Crystal & System & Method & Result \\
\hline
the intermediate in the aqueous cleavage of the Sn-O bond of Sn(OH)3-OSn(OH)2CH3 (a cluster model of a tin-oxo resist) by HF with H3O⁺ & 3 further explicit waters, etchant at 1 mol/L, its parts already together, a path on which the metal first binds the new group; at this point: with the bond whole and a new group other than water on the metal & B3LYP-D4/C-PCM & d(Sn–O) for the bond to the leaving group 2.141 angstrom; new-bond length d(Sn–F) 2.018 angstrom; angle between the newly formed bond and the leaving-group bond 171 deg \\
transition state 2 of the Sn(OH)$_{3}$-OSn(OH)$_{3}$ + HF$_{2}$⁻ reaction in aqueous solution (Sn–O scission, cluster model of SnO$_{2}$) & no further explicit waters, etchant at 1 mol/L, a path on which the metal first binds the new group; at this point: Sn-F forms & B3LYP-D4/C-PCM & d(Sn–O) for the bond to the leaving group 1.945 angstrom; abs(ν$_{imag}$) 68 1/cm; incipient Sn–F bond length 3.065 angstrom; bond angle between the attacking and departing groups 87 deg \\